DFT results

| crystal | space group | system | theory | remark | result | experimental value |
|---|---|---|---|---|---|---|
| intermetallic V3Mo3Au2 | R32, rhombohedral | - | optB88-vdW | doubtful | DOS within ~0.2 eV of EF 1.211 states/eV per atom | - |
| ScZrV2P2 (scandium zirconium vanadium phosphide) | I4mm, tetragonal | - | DFT (LDA) | - | DOS within ~0.2 eV of EF 0.414 states/eV per atom | - |
| ErFe2Si2 (erbium iron silicide) | I4/mmm, tetragonal | (001) biaxial strain, ε = +2% | DFT (PBEsol) | doubtful | DOS within ~0.2 eV of EF 2.145 states/eV per atom; strain energy per atom -12.40 meV/atom | - |
| Hf2C (hafnium carbide) | P-31m, trigonal | - | hybrid DFT (HSE06) | - | DOS within ~0.2 eV of EF 0.643 states/eV per atom | - |
| Ti2SiPTe2 | P-4m2, tetragonal | constrained to the Hf2SiPTe2 lattice | r²SCAN-L | - | DOS within ~0.2 eV of EF 0.330 states/eV per atom | - |
| intermetallic Ta2Fe2Ir3Rh | Fmmm, orthorhombic | - | DFT (r2SCAN) | - | DOS within ~0.2 eV of EF 0.541 states/eV per atom; spin polarization near the Fermi level -40.33 %; largest local spin magnetic moment μ_spin 2.838 μ_B | - |
| HfWC (hafnium tungsten carbide) | P31m, trigonal | - | DFT (r2SCAN) | - | DOS within ~0.2 eV of EF 0.413 states/eV per atom | - |
| Cu | Fm-3m, cubic | +2% uniaxial deformation along [110], cell otherwise fixed | DFT (LDA) | - | DOS within ~0.2 eV of EF 0.280 states/eV per atom; mean magnitude of the group velocity on the Fermi surface 11.50 10⁵ m/s; directionally averaged bare plasma frequency 9.397 eV; ⟨ρλ⟩ (orientational average) 6.444 10⁻¹⁶ Ω m²; strain energy per atom 4.064 meV/atom; longitudinal stress in uniaxial tension (+) or compression (−) 5.853 GPa | unstrained Cu (Fm-3m): plasma energy = 8.9 eV |
| 1T-MnSe2 | - | (0001) biaxial strain, ε = +2.25% | vdW-DF-cx | - | DOS within ~0.2 eV of EF 0.357 states/eV per atom; mean magnitude of the group velocity on the Fermi surface 3.865 10⁵ m/s; spin polarization near the Fermi level 36.37 %; largest local spin magnetic moment μ_spin 3.286 μ_B; strain energy per atom 5.436 meV/atom; average in-plane stress (tensile positive) 2.112 GPa | unstrained MnSe2 (pyrite, Pa-3): ordered moment = 5 μB (for Mn) |
| intermetallic Ag2Pt3Zn | P4/mmm, tetragonal | - | DFT (LDA) | - | DOS within ~0.2 eV of EF 0.431 states/eV per atom | - |
| ScTaO2 | R3m | - | DFT (PBEsol) | - | DOS within ~0.2 eV of EF 0.316 states/eV per atom; mean magnitude of the group velocity on the Fermi surface 3.310 10⁵ m/s; directionally averaged bare plasma frequency 2.830 eV; intraband plasma frequency ωp (E ∥ ab) 3.272 eV; Drude plasma energy ħω_p along the c axis 1.619 eV; ⟨ρλ⟩ (orientational average) 22.32 10⁻¹⁶ Ω m² | - |
| W8NbMo | P-1 | - | DFT (PBEsol) | doubtful | DOS within ~0.2 eV of EF 0.465 states/eV per atom | - |